{"compound": "zinc-blende SiC", "system": "Ba_{Si}", "method": "r2SCAN with HSE06 band edges", "remark": "such peaks were too low in GaN", "emission peak if radiative (electron capture at charge +2) [eV]": 0.84}
{"compound": "wurtzite AlN", "space_group": "P6_3mc", "system": "As_{N}, charge +3, spin 1/2, about C1 symmetry, nucleus: Al with 3 N at 1.83 to 1.84 Å and 1 As at 2.53 Å, 2.53 Å from the atom with the most spin", "method": "PBEsol on HSE06 geometries", "quadrupole coupling eQVzz/h of ²⁷Al [MHz]": 21.2, "net spin on the atom (in its Voronoi cell) [electrons]": 0.062}
{"compound": "a-Al2O3 with 7.2 F/nm²", "system": "reaction Al* + 3 F* + 3 SiH4(g) → Al vacancy + AlH3(g) + 3 SiH3F(g) at a top Al atom (originally bonded to 2 O and 2 F), 1.11 nm² surface cell", "method": "rev-vdW-DF2//r2SCAN+rVV10", "remark": "r2SCAN+rVV10 missed its lab check on which materials etch; one patch of a glass that a learned potential made; the surface is metastable, as it has a lower form", "overall reaction energy per atom removed [eV]": 4.57}
{"compound": "non-crystalline HfF4", "system": "ligand transfer F* + Hacac → acac* + HF, which hands acac to a top Hf atom (originally bonded to 6 F), 1.39 nm² surface cell", "method": "transition-state theory on ωB97M-V//r2SCAN+rVV10", "remark": "r2SCAN+rVV10 missed its lab check on barriers; a higher saddle may lie on the way; one site of one small amorphous model; the products lie above the transition state", "log10 of the rate constant of crossing the barrier in s⁻¹ (from the adsorbed state, 150 °C)": 4.0, "log10 of the rate constant of crossing the barrier in s⁻¹ (from the adsorbed state, 250 °C)": 5.6, "log10 of the rate constant of crossing the barrier in s⁻¹ (from the adsorbed state, 350 °C)": 6.7}